Calculated properties

crystal & symmetry & system & method & remark & result \\
\hline
paraelectric antimony sulfoiodide & - & - & HSE06 with spin–orbit coupling & - & intrinsic Seebeck coefficient at 900 K with DOS scattering -973 μV K⁻¹ \\
BaTeS3 & Pnma & - & r2SCAN with spin–orbit coupling & - & ni(900 K) 8.2e+14 cm^-3 \\
Pd2Si (10-10)/MnPt (110) interface & - & - & r2SCAN+rVV10 & - & ideal work of separation 3.31 J m⁻²; shortest nearest-neighbor distance across the interface 2.32 angstrom; Φ(Pd2Si) − Φ(MnPt) 0.15 eV \\
Cu2ZnSiTe3S & Cm & F on S's site & DFT-HSE06 & - & transition level ε(1+/1-) measured from the VBM 0.90 eV; transition level ε(1+/1-) measured down from the CBM 0.21 eV \\
gadolinium copper oxide GdCuO3 & R-3c, #167 & - & DFT-r2SCAN & - & Neel temperature 765 K \\
GeAsSe & C2/m, #12 & arsenic vacancy & DD-RSH-CAM & - & transition level ε(1+/0) measured from the VBM 0.30 eV; transition level ε(1+/0) measured down from the CBM 0.85 eV; transition level ε(0/1-) measured from the VBM 0.44 eV; transition level ε(0/1-) measured down from the CBM 0.71 eV \\
rubidium gold plutonium telluride RbAuPuTe3 & Cmcm, #63 & - & r2SCAN+rVV10 & - & magnitude of the Au quadrupole coupling constant 68.2 MHz; highest-frequency Au NQR line 34.5 MHz \\
SrTiO3 (110)/BiAlO3 (11-20) heterojunction & - & - & r2SCAN+rVV10 with HSE06 band edges & this method missed its lab check & barrier height for electrons going from BiAlO3 to SrTiO3 -0.29 eV \\
strontium cobalt nitride SrCoN3 & C2/m, #12 & at 300 K & DFT-r2SCAN & - & Γ_4ph as a percentage of Γ_total for heat-carrying phonons 23; percentage contribution of tunneling to thermal conductivity 8 \\
Sc-Co-Cu compound Sc3Co2Cu & P4/mmm, #123 & - & r2SCAN with spin–orbit coupling & - & magnetocrystalline anisotropy coefficient -0.067 MJ/m³; MCA energy -0.020 meV per magnetic atom \\
HgGa4Sb4Te & R3m, #160 & fluorine-for-tellurium substitution & DFT-HSE06 & - & transition level ε(1+/1-) measured from the VBM 0.45 eV; transition level ε(1+/1-) measured down from the CBM 0.12 eV \\
BiZn2SbO6 & R3, #146 & - & DFT-r2SCAN & - & rms thermal displacement of O atoms parallel to c at 298 K 0.114 angstrom; u_rms of O perpendicular to c at 298 K 0.087 angstrom \\
Lu2O3 (100)/trigonal GeO2 (10-11) interface & - & - & r2SCAN+rVV10 & - & ideal work of separation 1.71 J m⁻²; interface dipole -1.85 eV \\
sulvanite copper niobium sulfide & P-43m, #215 & on the r2SCAN structure & G0W0@r2SCAN & - & calculated minimum direct band gap 3.20 eV \\
CuInS2 (110)/YF3 (010) interface & - & - & r2SCAN+rVV10 & - & ideal work of separation 0.41 J m⁻²; interface dipole 0.54 eV \\
La-Hf-Ir compound LaHf2Ir2 & I4/mmm, #139 & 193Ir Mössbauer spectrum & DFT-r2SCAN & - & Ir Mössbauer ΔEQ -3.08 mm/s; Vzz at the Ir nucleus -20.0 ×10²¹ V/m²; asymmetry parameter of the electric field gradient at Ir 0.00 \\
SrLaAuSeS2 & Cmcm, #63 & 197Au Mössbauer spectrum & r2SCAN+rVV10 & - & Au Mössbauer ΔEQ 1.60 mm/s; Vzz at the Au nucleus 13.5 ×10²¹ V/m²; asymmetry parameter of the electric field gradient at Au 0.87 \\
scandium chromium gallium carbide Sc2CrGaC & P4/mmm, #123 & - & r2SCAN with spin–orbit coupling & - & orbital contribution to the Cr magnetic moment with spins oriented along the c axis -0.017 μB \\
NH4NaMnP2O7·3H2O & Cc, #9 & - & r2SCAN with spin–orbit coupling & - & magnetocrystalline anisotropy coefficient 0.0033 MJ/m³; MCA energy 0.0046 meV per magnetic atom \\
cubic antiperovskite K3OI & - & potassium interstitial, in the growth that favours it most & r2SCAN+rVV10 with HSE06 band edges & - & E_f(q = +1, EF = E_VBM) -0.32 eV \\
Sr-Au compound SrAu2 & I4_1/amd, #141 & - & DFT-r2SCAN & - & magnitude of the Au quadrupole coupling constant 402 MHz; highest-frequency Au NQR line 213 MHz \\
cadmium hexacyanoosmate(II) (Cd2Os(CN)6) & P-31m, #162 & - & DFT-r2SCAN & - & Vzz at the C nucleus -6.91 ×10²¹ V/m²; asymmetry parameter of the electric field gradient at C 0.18 \\
silver cobalt fluoride Ag3CoF7 & P1, #1 & - & r2SCAN+U & - & distance between the nearest cobalt and fluorine atoms 1.84 angstrom; distance between the nearest silver and fluorine atoms 2.09 angstrom \\
Sc3S & Cmcm & - & DFT-r2SCAN & - & avg. Bader charge (Sc) 0.60 e \\